DFT results

formula  symmetry  system  functional  remark  E<sub>form</sub> (E<sub>F</sub> at midgap) [eV]
2H-WS<sub>2</sub>  P6<sub>3</sub>/mmc  P<sub>W</sub> defect, defect formation energy minimized over growth conditions  r²SCAN+rVV10 with HSE06 band edges  further charges may be stable  2.83
scheelite-type BaWO4  I41/a  Ta on W's site, in the growth that favours it most  r²SCAN with HSE06 band edges  further charges may be stable  0.76
HgCdO<sub>2</sub>  C2/m  Cl<sub>O</sub> defect, chemical potentials set by the host's decomposition products  r²SCAN with HSE06 band edges  further charges may be stable; The perfect crystal gains by a distortion that a defect or a carrier set off in another calculation, so it is probably unstable at 0 K, and these numbers are for the undistorted form  1.02
BaHf<sub>2</sub>O<sub>5</sub>  C2/m  Nb<sub>Hf</sub> defect, Wyckoff position 4i (0.46, 0, 0.29), at the chemical potential limit that most favours the defect  r²SCAN with HSE06 band edges  -  -0.88
Ba<sub>2</sub>SrWO<sub>6</sub>  C2/m  K<sub>Ba</sub> defect, defect formation energy minimized over growth conditions  r²SCAN with HSE06 band edges  -  0.00
MgB<sub>9</sub>N  R-3m  O<sub>N</sub> defect, defect formation energy minimized over growth conditions  r²SCAN with HSE06 band edges  further charges may be stable  0.49
rhombohedral LaOF  R-3m  V<sub>F</sub> defect, defect formation energy minimized over growth conditions  r²SCAN with HSE06 band edges  -  -1.01
cubic SnO<sub>2</sub>  Pa-3  Hf<sub>Sn</sub> defect, defect formation energy minimized over growth conditions  r²SCAN with HSE06 band edges  further charges may be stable  0.48
YOF  Pnma  Hf on Y's site, in the growth that favours it most  r²SCAN with HSE06 band edges  further charges may be stable  -0.49
Ba<sub>2</sub>Zr<sub>7</sub>O<sub>16</sub>  R-3  La<sub>Ba</sub> defect, defect formation energy minimized over growth conditions  r²SCAN with HSE06 band edges  further charges may be stable  -2.12
BaSi4O9  P321  La on Ba's site, in the growth that favours it most  r²SCAN with HSE06 band edges  further charges may be stable  0.52
LuTaO<sub>4</sub>  I4<sub>1</sub>/a  W<sub>Ta</sub> defect, defect formation energy minimized over growth conditions  r²SCAN with HSE06 band edges  -  -0.49
In2AlSb3  I-4m2  Mn on In's site, in the growth that favours it most  r²SCAN+rVV10 with HSE06 band edges  -  0.63
Ba<sub>4</sub>PtTi<sub>2</sub>O<sub>10</sub>  Cmce  Nb<sub>Ti</sub> defect, defect formation energy minimized over growth conditions  r²SCAN with HSE06 band edges  -  0.45
inverse spinel Zn<sub>2</sub>SnO<sub>4</sub>  P4<sub>1</sub>22  Al<sub>Sn</sub> defect, defect formation energy minimized over growth conditions  r²SCAN with HSE06 band edges  -  1.44
Ca<sub>2</sub>BiVO<sub>6</sub>  Cmc2<sub>1</sub>  Ca<sub>Bi</sub> defect, defect formation energy minimized over growth conditions  r²SCAN with HSE06 band edges  -  -0.19
CaHfTi<sub>2</sub>O<sub>7</sub>  P-1  Hf<sub>Ti</sub> defect, Wyckoff position 2i (0.08, 0.48, 0.25), at the chemical potential limit that most favours the defect  r²SCAN with HSE06 band edges  further charges may be stable  0.43
AgMgVO4  Pnma  Mo on V's site, in equilibrium with the phases into which the crystal would decompose  r²SCAN with HSE06 band edges  further charges may be stable  0.99
Ca<sub>4</sub>LaO(BO<sub>3</sub>)<sub>3</sub>  Cm  Ca<sub>La</sub> defect, defect formation energy minimized over growth conditions  r²SCAN with HSE06 band edges  further charges may be stable  -0.58
CaBi<sub>2</sub>O<sub>4</sub>  C2/m  Mn<sub>Ca</sub> defect, defect formation energy minimized over growth conditions  r²SCAN with HSE06 band edges  further charges may be stable  -0.07
γ-WO<sub>3</sub>  -  W<sub>i</sub> defect, defect formation energy minimized over growth conditions  r²SCAN with HSE06 band edges  further charges may be stable  -5.78
monoclinic AlNbO<sub>4</sub>  -  vanadium-on-Nb substitution, defect formation energy minimized over growth conditions  r²SCAN with HSE06 band edges  -  0.30
wurtzite ZnO  P63mc  Cr on Zn's site, in the growth that favours it most  r²SCAN with HSE06 band edges  further charges may be stable  0.02
orthorhombic perovskite ScAlO<sub>3</sub>  -  Sc<sub>Al</sub> defect, defect formation energy minimized over growth conditions  r²SCAN with HSE06 band edges  -  1.14
HfO<sub>2</sub>  Pca2<sub>1</sub>  Er<sub>Hf</sub> defect, defect formation energy minimized over growth conditions  r²SCAN with HSE06 band edges  -  -0.49
HfTiO<sub>4</sub>  P2/c  Nb<sub>Ti</sub> defect, defect formation energy minimized over growth conditions  r²SCAN with HSE06 band edges  further charges may be stable  -0.87
Li<sub>4</sub>WO<sub>5</sub>  P-1  Ta<sub>W</sub> defect, defect formation energy minimized over growth conditions  r²SCAN with HSE06 band edges  -  0.18
α-AlF<sub>3</sub>  -  Al<sub>i</sub> defect, defect formation energy minimized over growth conditions  r²SCAN with HSE06 band edges  further charges may be stable  1.68
BaZr2F10  C2/c  Ta on Zr's site, in the growth that favours it most  r²SCAN with HSE06 band edges  -  -1.41
La<sub>2</sub>NBr<sub>2</sub>F  Ibam  Br<sub>F</sub> defect, defect formation energy minimized over growth conditions  r²SCAN with HSE06 band edges  -  1.48
BaBi<sub>2</sub>O<sub>4</sub>  C2/m  Ba<sub>i</sub> defect, defect formation energy minimized over growth conditions  r²SCAN+rVV10 with HSE06 band edges  further charges may be stable  3.32
RbNdMo<sub>2</sub>O<sub>8</sub>  Pbcn  Mo<sub>Nd</sub> defect, defect formation energy minimized over growth conditions  r²SCAN with HSE06 band edges  -  0.78